YPdPt4 in F-43m / r2SCAN meta-GGA / mean atoms-in-molecules (AIM) charge on Y 1.91 e / mean atoms-in-molecules (AIM) charge on Pd -0.10 e / mean atoms-in-molecules (AIM) charge on Pt -0.45 e
BaNd2Sc2O7 in P4_2/mnm / r2SCAN meta-GGA / density-of-states mass of conduction electrons 1.3 m0 / effective density of states in the conduction band at 300 K 3.5e+19 cm^-3 / energy separation between the two lowest conduction bands 0.00 eV / hole effective mass mp* 5.5 m0 / m*_DOS,h 8.9 m0 / VB effective density of states at 300 K 6.7e+20 cm^-3
Sr2Mg3Ag2 in C2/m / r2SCAN meta-GGA / abs. cross section per particle volume (small sphere in water, 400–700 nm) 27 μm²/μm³ / abs. cross section per particle volume (small sphere in water, 700–1350 nm) 4.8 μm²/μm³
AgPbOBr in P4/nmm / r2SCAN+rVV10 / density-of-states mass of conduction electrons 0.28 m0 / effective density of states in the conduction band at 300 K 3.7e+18 cm^-3 / energy separation between the two lowest conduction bands 0.99 eV / hole effective mass mp* 1.6 m0 / m*_DOS,h 3.4 m0 / VB effective density of states at 300 K 1.6e+20 cm^-3
LaAu3Bi in Cmcm / r2SCAN meta-GGA / occupation n_6s per Bi atom 1.9 / occupied Bi 6s band centre relative to EF -10.98 eV / occupation n_6p per Bi atom 3.3 / occupied Bi 6p band centre relative to EF -3.26 eV
Zr2RhGa8 in P4/mmm / r2SCAN meta-GGA / mean Zr Bader volume 14.9 Å³ / mean Rh Bader volume 18.8 Å³ / mean Ga Bader volume 17.2 Å³
L21 Ni2FeGa / r2SCAN meta-GGA / mean atoms-in-molecules (AIM) charge on Ni -0.36 e / mean atoms-in-molecules (AIM) charge on Fe 0.47 e / mean atoms-in-molecules (AIM) charge on Ga 0.25 e
Nb3Ru4Ge in R-3m / r2SCAN meta-GGA / ωp 2.75 eV / rms band velocity at the Fermi level 2.51 ×10⁵ m/s / resistivity–mean free path product (ρλ) 17.5 ×10⁻¹⁶ Ω m² / minimum plasma frequency 2.15 eV / highest plasma frequency ωp in any direction 3.00 eV / product of resistivity and electron mean free path along the most favourable axis 15.1 ×10⁻¹⁶ Ω m²
PtP2O6 in Pmna / r2SCAN shifted to the HSE06 gap / zero-frequency electronic refractive index 1.72 / electronic dielectric constant 2.95 / index of refraction n for 589 nm light 1.74 / long-wavelength refractive-index anisotropy 0.066 / 589 nm birefringence 0.071 / Abbe number Vd 54
Ba2MgPd3Sb4 in P-4m2 / r2SCAN+rVV10 / reflectivity for light of wavelength 450 nm 35 % / reflectivity for light of wavelength 550 nm 31 % / reflectivity for light of wavelength 633 nm 33 % / reflectivity for light of wavelength 650 nm 35 %
Cu2InO4 in I41/a / r2SCAN meta-GGA / bulk-to-shear modulus ratio 2.54 / speed of sound (longitudinal) 6.16 km/s / sound velocity vT (shear mode) 3.13 km/s / mean sound speed 3.51 km/s / characteristic Debye temperature Θ 480 K / amorphous limit of the lattice thermal conductivity 1.5 W/(m K)
SrRuF6 in P-1 / r2SCAN meta-GGA / valence-band separation Ev1 − Ev2 within the VBM spin channel 0.71 eV